compound  space group  theory  remark  enthalpy of mixing ΔH_mix from the Pc end members GeSeS and SnSeS [meV/atom]
SnGe3Se4S4  P1  LDA  doubtful: it includes the strain energy of another functional's geometry  0.304